Relaxed structures from a DFT study of Pd on Zr's site in HfZrO4 (P21)

They can include metastable forms and reference structures, such as a clean host or a free molecule. Learned potentials proposed many of the starting structures, and made any amorphous part.

A periodic cell (Hf16O64PdZr15, charge +3, atomic moments summing to 0.9 μB), relaxed in r2SCAN with forces of up to 0.55 eV/Å left:
96
Lattice="-0.0046 0 10.5321 10.0993 0 5.2652 -0.0023 10.1551 5.266" pbc="T T T"
O 2.084 0.562 1.948
Pd 1.032 2.259 2.059
Zr 3.877 0.011 2.839
O 1.995 3.406 3.339
O 0.054 1.447 3.66
O 5.238 1.277 3.918
O 0.892 3.898 3.943
O 0.175 6.239 3.895
O 7.909 0.746 4.535
O 2.807 0.903 4.511
Hf 3.921 2.472 5.291
Hf 1.284 5.223 5.606
O 7.258 3.287 5.97
O 2.312 3.422 6.031
O 2.206 8.319 5.983
O 9.9 1.197 6.278
O 4.923 1.264 6.53
O 4.865 6.33 6.462
O 4.948 3.79 6.746
O 2.259 0.8 7.133
O 7.25 0.747 7.186
O 7.198 5.8 7.16
O 2.209 5.885 7.263
Zr 1.184 2.55 7.693
Zr 6.219 7.629 7.745
Zr 6.307 2.552 7.79
Zr 1.17 7.7 7.793
Zr 8.86 5.124 8.005
Zr 3.895 5.063 8.103
O 2.876 3.259 8.641
O 7.935 8.309 8.623
O 8.069 3.313 8.678
O 2.877 8.385 8.684
O 0.17 1.239 9.005
O 5.232 6.349 9.147
O 5.246 1.276 9.164
O 0.2 6.377 9.164
O 0.157 3.814 9.274
O 5.246 8.898 9.34
O 0.19 8.966 9.35
O 5.263 3.801 9.361
O 2.869 0.712 9.827
O 7.869 0.719 9.829
O 7.881 5.813 9.821
O 2.865 5.794 9.871
Hf 3.878 2.515 10.347
Hf 8.793 2.414 10.413
Hf 3.886 7.614 10.376
Hf 8.912 7.585 10.374
Hf 1.167 5.055 10.697
Hf 6.226 5.081 10.711
Hf 1.249 10.126 10.711
Hf 6.258 10.143 10.708
O 2.114 3.161 11.179
O 7.161 3.25 11.235
O 2.238 8.395 11.279
O 7.278 8.379 11.253
O 9.97 1.232 11.634
O 4.805 1.26 11.78
O 9.912 3.818 11.782
O 4.863 6.365 11.763
O 9.91 6.384 11.8
O 4.896 8.889 11.944
O 9.918 8.887 11.923
O 4.752 3.802 11.979
O 7.224 0.773 12.436
O 2.17 5.791 12.428
O 7.206 5.792 12.441
Zr 6.159 2.542 13.01
Zr 1.193 7.577 13.018
Zr 6.269 7.643 13.013
Zr 8.913 5.123 13.331
Zr 3.905 5.223 13.298
Zr 3.894 10.144 13.348
Zr 8.917 10.139 13.291
O 7.842 3.316 13.873
O 2.885 8.34 13.895
O 7.97 8.32 13.891
O 5.271 6.353 14.4
O 4.944 3.801 14.616
O 0.187 8.812 14.588
O 5.261 8.885 14.61
O 7.893 5.824 15.096
O 2.86 5.876 15.066
Hf 8.87 2.546 15.526
Hf 3.901 7.626 15.648
Hf 8.926 7.627 15.644
Hf 1.209 10.054 15.876
Hf 6.202 5.061 15.955
Hf 6.188 10.143 16.002
O 7.267 8.395 16.537
O 9.896 6.313 17.002
O 9.906 3.76 17.223
O 4.856 8.883 17.222
O 9.954 8.852 17.214
Zr 8.9 10.111 18.553

A periodic cell (Hf16O64PdZr15, charge +4), relaxed in HSE06 with forces of up to 0.12 eV/Å left:
96
Lattice="-0.0046 0 10.5321 10.0993 0 5.2652 -0.0023 10.1551 5.266" pbc="T T T"
O 2.052 0.417 1.87
Pd 1.233 2.088 2.341
Zr 3.952 0.006 2.744
O 0.455 3.821 2.867
O 2.816 2.135 3.529
O 0.194 1.237 3.775
O 5.257 1.29 3.913
O 0.185 6.347 3.869
O 0.155 3.819 4.249
O 2.772 1.001 4.42
O 7.909 0.646 4.482
Hf 3.997 2.617 5.304
Hf 1.248 5.194 5.531
O 2.143 8.321 5.894
O 2.291 3.406 5.999
O 7.341 3.361 6.01
O 9.927 1.481 6.413
O 4.868 6.354 6.436
O 4.894 1.282 6.514
O 4.961 3.823 6.738
O 2.229 0.816 7.049
O 7.259 0.778 7.128
O 7.226 5.86 7.139
O 2.229 5.922 7.187
Zr 1.202 2.515 7.716
Zr 6.228 7.636 7.697
Zr 1.179 7.714 7.716
Zr 6.286 2.542 7.794
Zr 3.895 5.126 8.064
Zr 8.82 5.163 8.138
O 7.963 3.311 8.625
O 7.921 8.299 8.58
O 2.864 8.437 8.633
O 2.744 3.4 8.717
O 0.122 1.247 8.996
O 5.201 1.298 9.127
O 0.228 6.348 9.104
O 5.239 6.378 9.099
O 5.203 3.828 9.338
O 0.152 8.877 9.302
O 5.223 8.931 9.276
O 0.049 3.812 9.52
O 2.796 0.793 9.741
O 7.874 0.776 9.764
O 7.884 5.848 9.818
O 2.893 5.873 9.801
Hf 3.832 2.549 10.341
Hf 3.879 7.665 10.339
Hf 8.814 2.492 10.407
Hf 8.933 7.643 10.357
Hf 1.291 5.072 10.629
Hf 6.207 0.002 10.672
Hf 6.212 5.099 10.697
Hf 1.081 10.091 10.706
Hf 6.215 10.142 10.693
O 7.178 3.288 11.23
O 2.226 8.441 11.231
O 7.242 8.374 11.227
O 2.109 3.169 11.393
O 9.875 1.207 11.672
O 4.79 1.279 11.738
O 4.887 6.399 11.727
O 9.906 6.398 11.767
O 4.878 8.916 11.915
O 9.876 8.97 11.87
O 4.777 3.834 11.963
O 9.959 3.799 11.991
O 7.184 0.768 12.412
O 7.228 5.815 12.434
O 2.257 5.861 12.367
Zr 6.143 2.548 12.978
Zr 1.209 7.56 12.996
Zr 6.273 7.657 12.975
Zr 8.921 5.108 13.331
Zr 3.963 5.268 13.254
Zr 8.881 10.141 13.294
Zr 3.862 10.154 13.313
O 7.804 3.303 13.841
O 2.86 8.355 13.848
O 7.931 8.366 13.881
O 5.262 6.407 14.365
O 0.162 8.874 14.519
O 5.047 3.867 14.586
O 5.208 8.919 14.566
O 2.859 5.798 14.997
O 7.883 5.851 15.04
Hf 8.754 2.437 15.45
Hf 3.859 7.626 15.609
Hf 8.92 7.554 15.616
Hf 1.13 10.134 15.824
Hf 6.243 5.108 15.947
O 7.264 8.409 16.494
O 9.917 6.123 16.98
O 9.935 8.789 17.163
O 4.848 8.9 17.175
Zr 8.858 10.081 18.5

A periodic cell (Hf16O64PdZr15, charge +3, net moment 1 μB), relaxed in HSE06 with forces of up to 0.22 eV/Å left:
96
Lattice="-0.0046 0 10.5321 10.0993 0 5.2652 -0.0023 10.1551 5.266" pbc="T T T"
O 2.157 0.585 1.872
Pd 1.291 2.253 2.332
O 0.342 3.882 2.816
O 2.75 3.098 3.324
O 0.254 1.316 3.774
O 5.257 1.268 3.862
O 0.158 6.364 3.879
O 0.102 3.855 4.213
O 7.91 0.639 4.486
O 2.912 0.69 4.551
Hf 3.913 2.464 5.17
Hf 1.215 5.184 5.513
O 2.236 3.335 5.897
O 2.161 8.355 5.934
O 7.364 3.374 6.018
O 4.836 6.34 6.44
O 4.907 1.255 6.495
O 9.991 1.463 6.454
O 4.915 3.782 6.696
O 2.223 0.79 7.125
O 7.301 0.795 7.114
O 7.166 5.847 7.144
O 2.195 5.861 7.188
Zr 1.185 2.501 7.704
Zr 6.211 7.638 7.71
Zr 1.171 7.685 7.726
Zr 6.263 2.546 7.753
Zr 8.931 0.025 8.048
Zr 3.895 5.097 8.043
Zr 8.75 5.196 8.143
Zr 3.909 10.129 8.081
O 7.919 3.321 8.639
O 2.884 8.34 8.601
O 7.932 8.292 8.578
O 2.77 3.346 8.656
O 0.134 1.256 9.017
O 5.223 1.281 9.12
O 0.209 6.355 9.115
O 5.228 6.352 9.101
O 5.199 3.811 9.325
O 0.182 8.908 9.298
O 5.247 8.887 9.301
O 0.038 3.823 9.53
O 2.83 0.771 9.765
O 7.905 0.759 9.771
O 2.886 5.832 9.799
O 7.855 5.872 9.838
Hf 3.849 2.529 10.334
Hf 8.829 2.483 10.404
Hf 3.882 7.629 10.355
Hf 8.936 7.659 10.363
Hf 1.259 5.11 10.636
Hf 6.187 5.087 10.703
Hf 1.224 10.12 10.663
Hf 6.225 10.112 10.707
O 7.184 3.284 11.232
O 2.207 8.353 11.235
O 7.244 8.358 11.25
O 2.083 3.215 11.295
O 9.925 1.216 11.66
O 4.817 1.27 11.739
O 4.859 6.355 11.744
O 9.892 6.401 11.772
O 4.77 3.804 11.948
O 4.888 8.882 11.939
O 9.904 8.982 11.891
O 9.95 3.809 11.977
O 7.223 0.767 12.403
O 2.218 5.838 12.387
O 7.21 5.784 12.45
Zr 6.159 2.54 12.967
Zr 1.196 7.572 13.001
Zr 6.269 7.617 13.006
Zr 3.883 5.168 13.295
Zr 3.878 10.143 13.313
Zr 8.902 5.095 13.354
O 7.839 3.272 13.845
O 2.854 8.362 13.863
O 7.941 8.374 13.873
O 5.216 6.361 14.37
O 0.175 8.895 14.54
O 5.111 3.804 14.589
O 5.226 8.894 14.577
O 2.827 5.827 15.022
O 7.853 5.869 15.043
Hf 8.764 2.418 15.476
Hf 3.86 7.629 15.613
Hf 8.924 7.589 15.618
Hf 6.198 5.078 15.935
Hf 1.163 10.149 15.863
Hf 6.208 10.151 15.955
O 7.266 8.402 16.506
O 9.873 6.146 16.989
O 9.938 8.788 17.18
O 4.861 8.889 17.182
Zr 8.897 10.081 18.486

A periodic cell (Hf16O64PdZr15, charge +2), relaxed in HSE06 with forces of up to 0.52 eV/Å left:
96
Lattice="-0.0046 0 10.5321 10.0993 0 5.2652 -0.0023 10.1551 5.266" pbc="T T T"
O 2.176 0.608 1.869
Pd 1.335 2.281 2.347
O 0.383 3.901 2.837
O 2.876 3.096 3.3
O 0.281 1.325 3.785
O 5.268 1.251 3.854
O 0.149 6.37 3.874
O 0.1 3.861 4.238
O 7.903 0.641 4.492
O 2.817 5.828 4.509
O 2.906 0.678 4.558
Hf 3.836 2.499 5.09
Hf 1.216 5.166 5.53
O 2.161 8.362 5.933
O 2.227 3.348 6.005
O 7.368 3.386 6.015
O 4.834 6.351 6.438
O 4.883 1.271 6.476
O 9.99 1.466 6.462
O 4.91 3.801 6.679
O 2.206 0.774 7.136
O 7.291 0.796 7.109
O 7.169 5.846 7.148
O 2.192 5.871 7.198
Zr 1.198 2.511 7.715
Zr 6.248 2.552 7.725
Zr 6.207 7.636 7.707
Zr 1.174 7.69 7.723
Zr 3.879 0 8.04
Zr 8.943 0.046 8.044
Zr 3.892 5.09 8.036
Zr 8.756 5.182 8.145
Zr 3.906 10.146 8.076
O 7.927 3.306 8.625
O 2.881 8.344 8.6
O 7.927 8.295 8.576
O 2.772 3.353 8.691
O 0.133 1.254 9.032
O 5.228 1.282 9.11
O 5.222 6.348 9.093
O 0.204 6.358 9.111
O 5.206 3.807 9.308
O 0.175 8.91 9.296
O 5.243 8.88 9.302
O 0.042 3.822 9.537
O 7.915 0.748 9.772
O 2.832 0.783 9.767
O 2.882 5.839 9.799
O 7.856 5.871 9.832
Hf 3.858 2.536 10.348
Hf 8.838 2.475 10.403
Hf 3.882 7.625 10.36
Hf 8.927 7.66 10.364
Hf 1.164 0.013 10.612
Hf 1.258 5.11 10.636
Hf 6.181 5.084 10.703
Hf 1.212 10.124 10.663
Hf 6.202 10.124 10.706
O 7.201 3.28 11.226
O 2.197 8.348 11.229
O 7.232 8.355 11.245
O 2.103 3.242 11.308
O 9.919 1.213 11.674
O 4.835 1.266 11.728
O 4.856 6.346 11.729
O 9.893 6.397 11.769
O 4.822 3.809 11.911
O 4.878 8.884 11.939
O 9.903 8.984 11.895
O 9.935 3.804 12
O 7.232 0.754 12.394
O 2.208 5.838 12.389
O 7.218 5.781 12.442
Zr 6.164 2.533 12.966
Zr 1.19 7.569 13.003
Zr 6.248 7.596 13.004
Zr 3.82 5.05 13.307
Zr 8.898 5.087 13.356
O 7.85 3.257 13.845
O 2.841 8.373 13.861
O 7.933 8.373 13.864
O 5.184 6.331 14.355
O 5.168 3.791 14.588
O 0.172 8.898 14.553
O 5.222 8.885 14.572
O 7.845 5.874 15.038
Hf 8.774 2.412 15.496
Hf 3.852 7.621 15.597
Hf 8.915 7.592 15.607
Hf 6.188 5.088 15.929
Hf 6.208 10.145 15.946
O 7.259 8.395 16.499
O 9.865 6.141 16.98
O 9.93 8.788 17.181
O 4.861 8.894 17.18
Zr 8.9 10.085 18.5

A periodic cell (Hf16O64PdZr15, charge +1, net moment 1 μB), relaxed in HSE06 with forces of up to 0.14 eV/Å left:
96
Lattice="-0.0046 0 10.5321 10.0993 0 5.2652 -0.0023 10.1551 5.266" pbc="T T T"
O 2.167 0.612 1.951
Pd 1.175 2.299 2.178
O 2.604 3.203 3.242
O 0.195 1.384 3.717
O 5.254 1.269 3.859
O 0.186 6.403 3.86
O 0.002 3.967 4.258
O 2.852 5.791 4.53
O 2.899 0.726 4.553
O 7.941 0.743 4.561
Hf 3.885 2.476 5.173
Hf 1.213 0.016 5.408
Hf 1.151 5.113 5.456
O 2.197 3.29 5.904
O 7.241 3.293 5.975
O 2.201 8.343 5.969
O 9.981 1.285 6.413
O 4.887 1.259 6.482
O 4.858 6.333 6.466
O 4.869 3.794 6.706
O 2.213 0.749 7.165
O 7.264 0.755 7.168
O 2.17 5.821 7.212
O 7.214 5.783 7.189
Zr 1.184 2.541 7.736
Zr 1.176 7.64 7.741
Zr 6.262 7.581 7.743
Zr 6.241 2.557 7.753
Zr 8.924 0.018 8.067
Zr 3.852 5.086 8.076
Zr 8.946 5.066 8.119
Zr 3.925 10.117 8.09
O 2.86 3.266 8.62
O 7.884 3.28 8.629
O 2.886 8.315 8.615
O 7.922 8.382 8.611
O 0.176 1.284 9.071
O 5.242 1.266 9.122
O 5.204 6.347 9.121
O 0.187 6.37 9.14
O 5.229 3.809 9.341
O 0.195 8.934 9.316
O 5.24 8.882 9.34
O 0.138 3.828 9.385
O 2.876 0.72 9.811
O 7.942 0.726 9.816
O 7.858 5.892 9.813
O 2.854 5.777 9.861
Hf 3.903 2.511 10.342
Hf 8.918 2.572 10.372
Hf 3.862 7.605 10.367
Hf 8.927 7.638 10.356
Hf 1.158 5.062 10.741
Hf 6.229 5.09 10.697
Hf 6.252 10.143 10.705
O 2.136 3.153 11.211
O 2.2 8.379 11.239
O 7.22 3.304 11.256
O 7.252 8.369 11.255
O 4.856 1.254 11.746
O 9.948 1.279 11.678
O 4.863 6.353 11.753
O 9.888 6.375 11.76
O 9.923 8.918 11.92
O 4.789 3.796 11.968
O 9.939 3.814 12.05
O 4.889 8.883 11.957
O 7.237 0.768 12.443
O 2.183 5.826 12.444
O 7.211 5.804 12.462
Zr 6.204 2.555 12.993
Zr 1.178 7.631 12.99
Zr 6.26 7.63 13.01
Zr 8.923 0.013 13.292
Zr 3.879 5.172 13.303
Zr 3.878 10.137 13.325
Zr 8.913 5.108 13.352
O 7.858 3.3 13.904
O 2.876 8.335 13.881
O 7.941 8.353 13.884
O 5.233 6.356 14.384
O 5.072 3.8 14.588
O 0.189 8.905 14.559
O 5.243 8.883 14.604
O 7.885 5.842 15.097
Hf 8.882 2.551 15.598
Hf 3.886 7.603 15.635
Hf 8.937 7.626 15.635
Hf 1.207 10.102 15.898
Hf 6.21 5.067 15.976
Hf 6.247 10.142 15.974
O 7.263 8.368 16.522
O 9.897 6.331 17.016
O 4.894 8.866 17.226
O 9.93 8.894 17.197
O 9.988 3.782 17.333

A periodic cell (Hf16O64PdZr15), relaxed in HSE06 with forces of up to 0.13 eV/Å left:
96
Lattice="-0.0046 0 10.5321 10.0993 0 5.2652 -0.0023 10.1551 5.266" pbc="T T T"
O 2.182 0.61 1.951
Pd 1.247 2.321 2.211
O 2.767 3.201 3.272
O 0.226 1.385 3.743
O 5.262 1.256 3.849
O 0.175 6.402 3.852
O 2.895 0.7 4.558
O 7.941 0.746 4.575
O 2.84 5.808 4.554
Hf 3.813 2.517 5.068
Hf 1.199 0.017 5.418
Hf 6.238 0.003 5.442
Hf 1.152 5.092 5.455
O 2.181 3.286 5.978
O 7.251 3.303 5.976
O 2.2 8.353 5.969
O 9.99 1.296 6.444
O 4.859 1.276 6.462
O 4.857 6.347 6.465
O 4.858 3.816 6.68
O 2.187 0.73 7.183
O 7.25 0.752 7.174
O 2.163 5.819 7.217
O 7.208 5.786 7.19
Zr 1.189 2.549 7.746
Zr 6.223 2.565 7.723
Zr 1.182 7.64 7.734
Zr 6.259 7.585 7.743
Zr 3.877 -0.001 8.05
Zr 8.929 0.035 8.064
Zr 3.848 5.084 8.066
Zr 8.935 5.062 8.111
Zr 3.931 10.121 8.088
O 2.868 3.263 8.635
O 7.88 3.264 8.618
O 2.889 8.308 8.609
O 7.92 8.383 8.608
O 0.177 1.286 9.095
O 5.247 1.268 9.117
O 5.199 6.347 9.112
O 0.184 6.374 9.135
O 5.237 3.812 9.319
O 0.191 8.935 9.314
O 5.239 8.875 9.344
O 0.15 3.829 9.385
O 10.082 3.968 9.525
O 2.877 0.73 9.82
O 7.952 0.714 9.819
O 7.855 5.893 9.811
O 2.852 5.773 9.862
Hf 3.915 2.524 10.348
Hf 8.917 2.565 10.37
Hf 3.86 7.597 10.374
Hf 8.914 7.637 10.36
Hf 1.154 5.07 10.745
Hf 6.219 5.089 10.698
O 2.163 3.182 11.219
O 2.185 8.367 11.232
O 7.235 3.301 11.252
O 7.239 8.367 11.254
O 4.867 1.256 11.741
O 9.938 1.281 11.699
O 4.856 6.342 11.742
O 9.891 6.37 11.753
O 4.847 3.8 11.93
O 9.92 8.919 11.926
O 4.877 8.885 11.957
O 9.929 3.812 12.054
O 7.239 0.756 12.44
O 2.167 5.827 12.451
O 7.215 5.799 12.458
Zr 6.22 2.557 12.996
Zr 1.172 7.634 12.995
Zr 6.237 7.608 13.008
Zr 8.918 0.02 13.309
Zr 3.805 5.044 13.321
Zr 8.91 5.103 13.349
O 7.887 3.282 13.901
O 7.933 8.35 13.873
O 2.865 8.352 13.875
O 5.203 6.331 14.373
O 5.154 3.791 14.584
O 0.184 8.908 14.569
O 5.239 8.88 14.596
O 7.886 5.841 15.092
Hf 8.899 2.557 15.624
Hf 3.873 7.597 15.616
Hf 8.927 7.631 15.625
Hf 1.201 10.117 15.909
Hf 6.204 5.075 15.965
Hf 6.249 10.14 15.967
O 7.253 8.359 16.514
O 9.888 6.343 17.01
O 4.897 8.874 17.222
O 9.92 8.899 17.202
O 9.995 3.8 17.324

A periodic cell (Hf16O64PdZr15, charge -1, net moment 1 μB), relaxed in HSE06 with forces of up to 0.14 eV/Å left:
96
Lattice="-0.0046 0 10.5321 10.0993 0 5.2652 -0.0023 10.1551 5.266" pbc="T T T"
O 2.183 0.372 1.932
Pd 1.328 2.318 2.346
O 2.857 3.191 3.327
O 0.262 1.351 3.85
O 0.185 6.402 3.845
O 5.277 1.268 3.872
O 0.033 3.95 4.176
O 2.915 0.685 4.573
O 7.952 0.722 4.588
O 2.86 5.781 4.554
Hf 3.844 2.523 5.086
Hf 1.189 0.041 5.428
Hf 6.247 0.006 5.448
Hf 1.152 5.097 5.433
O 7.173 3.233 5.938
O 2.147 8.25 5.905
O 2.173 3.271 5.973
O 4.86 1.264 6.488
O 9.998 1.327 6.502
O 4.861 6.34 6.461
O 4.843 3.813 6.684
O 2.177 0.723 7.197
O 7.247 0.726 7.194
O 2.151 5.787 7.215
O 7.211 5.778 7.182
Zr 1.179 2.568 7.738
Zr 6.222 2.554 7.723
Zr 6.254 7.588 7.732
Zr 1.196 7.653 7.71
Zr 3.877 0.004 8.064
Zr 8.965 0.065 8.069
Zr 3.842 5.083 8.075
Zr 8.951 5.06 8.061
Zr 3.925 10.109 8.094
O 2.882 3.243 8.63
O 7.9 3.251 8.597
O 2.922 8.245 8.595
O 7.926 8.367 8.591
O 0.181 1.299 9.128
O 5.246 1.269 9.136
O 5.214 6.342 9.109
O 0.181 6.383 9.123
O 0.207 3.829 9.294
O 5.236 3.811 9.326
O 0.207 8.933 9.301
O 5.248 8.874 9.34
O 2.871 0.731 9.835
O 7.957 0.721 9.83
O 7.87 5.872 9.806
O 2.862 5.759 9.861
Hf 8.916 7.635 10.346
Hf 3.883 2.539 10.369
Hf 8.939 2.579 10.357
Hf 3.863 7.589 10.374
Hf 1.128 5.072 10.742
Hf 6.23 5.085 10.693
O 7.24 3.287 11.244
O 7.227 8.342 11.235
O 2.187 8.365 11.222
O 2.167 3.232 11.275
O 9.919 1.304 11.741
O 4.861 6.337 11.737
O 9.893 6.373 11.743
O 4.852 1.262 11.758
O 4.865 3.801 11.938
O 9.893 8.918 11.915
O 9.916 3.828 11.99
O 4.878 8.884 11.958
O 7.224 0.741 12.454
O 2.155 5.817 12.459
O 7.221 5.797 12.456
Zr 6.228 2.557 13.006
Zr 6.244 7.615 13.005
Zr 1.169 7.655 12.986
Zr 8.92 0.035 13.331
Zr 3.812 5.042 13.319
Zr 8.926 5.109 13.334
O 7.912 3.285 13.893
O 2.885 8.341 13.858
O 7.94 8.358 13.86
O 5.208 6.335 14.366
O 5.187 3.804 14.582
O 0.185 8.916 14.559
O 5.245 8.884 14.594
O 7.896 5.841 15.088
Hf 8.932 2.591 15.642
Hf 3.872 7.59 15.609
Hf 8.933 7.65 15.61
Hf 1.183 10.133 15.943
Hf 6.217 5.063 15.96
Hf 6.242 10.153 15.968
O 7.247 8.357 16.502
O 9.922 6.422 17.011
O 9.742 3.931 17.064
O 4.887 8.868 17.207
O 9.919 8.938 17.19

A periodic cell (Hf16O64PdZr15, charge -2), relaxed in HSE06 with forces of up to 0.18 eV/Å left:
96
Lattice="-0.0046 0 10.5321 10.0993 0 5.2652 -0.0023 10.1551 5.266" pbc="T T T"
Pd 1.386 2.365 2.347
O 2.907 3.212 3.337
O 0.191 6.43 3.844
O 5.269 1.279 3.887
O 0.257 1.37 3.887
O 0.013 3.997 4.204
O 2.908 0.679 4.566
O 7.938 0.73 4.584
O 2.89 5.74 4.552
Hf 3.853 2.539 5.077
Hf 6.232 0.017 5.446
Hf 1.169 0.074 5.424
Hf 1.16 5.138 5.448
O 2.062 8.07 5.777
O 7.159 3.224 5.937
O 2.163 3.264 5.965
O 4.85 1.267 6.5
O 10.027 1.347 6.497
O 4.866 6.337 6.462
O 4.842 3.818 6.687
O 2.165 0.72 7.214
O 7.252 0.734 7.191
O 2.152 5.769 7.234
O 7.213 5.788 7.186
O 2.042 10.001 7.286
Zr 1.179 2.587 7.74
Zr 6.217 2.555 7.726
Zr 6.243 7.595 7.73
Zr 1.238 7.746 7.668
Zr 3.869 0.009 8.076
Zr 8.997 0.105 8.069
Zr 3.842 5.091 8.089
Zr 8.96 5.07 8.062
Zr 3.865 10.057 8.102
O 2.898 3.222 8.622
O 7.905 3.253 8.59
O 2.999 8.101 8.604
O 7.918 8.376 8.586
O 0.167 1.325 9.125
O 5.23 1.272 9.148
O 5.237 6.342 9.121
O 0.201 6.425 9.124
O 5.242 3.809 9.337
O 0.23 3.853 9.281
O 5.233 8.888 9.336
O 0.203 8.961 9.296
O 7.938 0.735 9.825
O 7.876 5.873 9.811
O 2.855 0.722 9.903
O 2.891 5.726 9.886
Hf 8.908 7.645 10.346
Hf 3.866 2.558 10.394
Hf 8.944 2.594 10.36
Hf 3.872 7.575 10.404
Hf 6.225 0.007 10.706
Hf 1.127 5.099 10.744
Hf 6.244 5.084 10.701
O 7.242 3.285 11.249
O 7.192 8.331 11.213
O 2.179 8.379 11.201
O 2.188 3.305 11.271
O 4.878 6.327 11.746
O 4.797 1.245 11.784
O 9.902 1.326 11.76
O 9.89 6.394 11.755
O 4.884 3.793 11.947
O 9.81 8.929 11.87
O 9.921 3.853 11.994
O 4.872 8.896 11.969
O 7.202 0.741 12.456
O 7.237 5.806 12.46
O 2.16 5.855 12.462
Zr 6.226 2.552 13.027
Zr 6.255 7.625 13.004
Zr 1.166 7.683 12.976
Zr 8.912 0.059 13.335
Zr 3.808 5.031 13.318
Zr 8.956 5.144 13.338
O 2.899 8.345 13.837
O 7.918 3.299 13.893
O 7.937 8.378 13.856
O 5.213 6.344 14.362
O 0.173 8.943 14.541
O 5.22 3.816 14.589
O 5.245 8.892 14.591
O 7.902 5.866 15.088
Hf 8.944 2.605 15.635
Hf 3.875 7.567 15.59
Hf 8.937 7.674 15.597
Hf 6.232 5.067 15.964
Hf 1.152 10.117 15.966
O 7.236 8.368 16.5
O 9.669 3.996 17.003
O 9.925 6.459 17.018
O 4.857 8.853 17.191
O 9.91 8.966 17.18

A periodic cell (Hf16O64PdZr15, charge -3, net moment 1 μB), relaxed in HSE06 with forces of up to 0.16 eV/Å left:
96
Lattice="-0.0046 0 10.5321 10.0993 0 5.2652 -0.0023 10.1551 5.266" pbc="T T T"
Pd 1.508 2.304 2.282
O 3.022 3.286 3.375
O 0.201 6.419 3.839
O 5.252 1.288 3.886
O 0.159 1.279 3.967
O 0.027 3.971 4.194
O 2.894 0.69 4.575
O 7.904 0.732 4.558
O 2.898 5.76 4.559
Hf 3.878 2.564 5.067
Hf 6.222 0.021 5.445
Hf 1.141 0.072 5.421
Hf 1.17 5.118 5.436
O 2.068 8.083 5.785
O 7.186 3.224 5.955
O 2.167 3.256 5.955
O 9.891 1.244 6.454
O 4.846 1.27 6.502
O 4.872 6.342 6.465
O 4.862 3.823 6.678
O 2.151 0.71 7.217
O 7.22 0.712 7.197
O 2.163 5.762 7.221
O 7.229 5.793 7.198
O 1.98 9.989 7.322
Zr 6.222 2.543 7.73
Zr 1.186 2.583 7.743
Zr 6.236 7.606 7.728
Zr 1.236 7.731 7.671
Zr 3.857 0.019 8.079
Zr 8.983 0.084 8.074
Zr 3.854 5.095 8.082
Zr 8.981 5.051 8.053
Zr 3.827 10.085 8.1
O 2.93 3.211 8.572
O 7.906 3.248 8.591
O 3.002 8.126 8.597
O 7.916 8.363 8.587
O 0.172 1.323 9.134
O 5.216 1.271 9.139
O 5.254 6.348 9.117
O 0.197 6.414 9.112
O 5.248 3.816 9.337
O 0.246 3.851 9.279
O 0.195 8.92 9.301
O 5.228 8.903 9.326
O 7.876 0.733 9.821
O 2.89 5.784 9.843
O 7.896 5.853 9.818
O 2.84 0.727 9.915
Hf 8.952 2.567 10.349
Hf 8.909 7.628 10.345
Hf 3.867 2.564 10.399
Hf 3.87 7.586 10.392
Hf 6.202 0.009 10.707
Hf 1.153 5.113 10.736
Hf 6.255 5.077 10.702
O 2.293 3.463 11.157
O 7.188 8.329 11.204
O 2.174 8.377 11.197
O 7.255 3.278 11.253
O 4.896 6.339 11.728
O 9.901 6.368 11.744
O 4.799 1.251 11.787
O 9.884 1.323 11.796
O 9.804 8.874 11.884
O 4.925 3.804 11.956
O 9.935 3.842 11.985
O 4.86 8.9 11.964
O 7.191 0.72 12.458
O 7.247 5.808 12.464
O 2.185 5.895 12.455
Zr 6.245 2.554 13.033
Zr 6.244 7.628 12.998
Zr 1.166 7.688 12.971
Zr 8.907 0.061 13.345
Zr 3.824 5.033 13.324
Zr 8.965 5.124 13.331
O 2.892 8.355 13.842
O 7.953 3.276 13.884
O 7.926 8.356 13.861
O 5.224 6.357 14.368
O 5.313 3.829 14.596
O 0.162 8.941 14.55
O 5.236 8.897 14.585
O 7.92 5.842 15.093
Hf 3.873 7.579 15.594
Hf 8.929 7.656 15.602
Hf 8.967 2.592 15.654
Hf 6.25 5.074 15.977
Hf 1.124 10.124 15.989
O 7.219 8.354 16.493
O 9.714 3.977 17.012
O 9.923 6.456 17.023
O 4.835 8.861 17.193
O 9.896 8.963 17.179
